Calculated properties

1. Hf3Zn11 (Cmmm): DFT-r2SCAN ρ 9.48 g/cm³, ΔE vs. competing phases 37 meV/atom, cohesive energy per atom 2.71 eV atom⁻¹, DOS(E_F) 0.44 per eV per atom